DFT results

AlIn3Ga2Te4S4 (Pm) was studied in DFT (PBE), where its average In nearest-neighbor distance equals 2.787 Å and its average Al nearest-neighbor distance equals 2.409 Å.